Simulation summary

* copper zinc aluminum sulfide (CuZn2AlS4) [I-42m, tetragonal]: r²SCAN + spin-orbit coupling valence-band spin splitting 0.00 meV, spin splitting of the conduction band 0.00 meV
* scandium vanadium zinc nitride (Sc2V4Zn3N3) [C2/c, monoclinic]: r2SCAN meta-GGA ρλ product along the least favorable axis 36.1 ×10⁻¹⁶ Ω m²
* KTmSiS4 [P21]: r2SCAN meta-GGA electron DOS mass mde 2.3 m0, NC (300 K) 8.6e+19 cm^-3, gap to the next-higher conduction band 0.37 eV, hole eff. mass 2.1 m0, m*_DOS,h 3.6 m0, effective DOS Nv (T = 300 K) 1.7e+20 cm^-3
* intermetallic YIrAl11 [C2/m, monoclinic]: r2SCAN meta-GGA atomic volume 17 Å³ per atom
* Mn3Cr2Sb(PO4)6 [P1]: r²SCAN+U ΔE to next VB (same spin) 0.03 eV
* intermetallic Mn3Pt12Ag [P4/mmm, tetragonal]: r2SCAN meta-GGA Bader volume averaged over Mn sites 9.5 Å³, Bader volume averaged over Pt sites 16.7 Å³, Bader volume averaged over Ag sites 13.4 Å³
* intermetallic Ba2Au3Sn [Pmm2, orthorhombic]: r2SCAN meta-GGA ΔEf -0.8 eV atom⁻¹
* intermetallic Ta5Rh [C2/m, monoclinic]: r2SCAN meta-GGA colour parameter L* 83, CIE a* 0.00, yellowness (b*) 5, chroma C* 5
* CaBe2Ge2-type SrPd2Sb2, Sb-121 Moessbauer spectrometry: r2SCAN meta-GGA average isomer shift relative to InSb 0.25 mm/s
* intermetallic Pd8GaAl2 [C2/m, monoclinic]: r2SCAN meta-GGA small-sphere absorption in water over the 400–700 nm range 21 μm²/μm³, small-sphere absorption in water over the 700–1350 nm range 5.4 μm²/μm³
* BaEuPBr [R3m, rhombohedral]: r²SCAN+rVV10 calculated bandgap 0.0 eV
* scandium beryllium boride (ScBeB4) [Pbam, orthorhombic]: r2SCAN meta-GGA atomic volume 8 Å³ per atom